{"compound": "BaS3Te", "space_group": "Pna2_1", "method": "r2SCAN+rVV10", "formation enthalpy [eV atom⁻¹]": -1.08}
{"compound": "Co2GaNb2", "space_group": "Immm", "method": "DFT (r2SCAN)", "reflectivity for light of wavelength 450 nm [%]": 55, "reflectivity for light of wavelength 550 nm [%]": 56, "reflectivity for light of wavelength 633 nm [%]": 55, "reflectivity for light of wavelength 650 nm [%]": 55}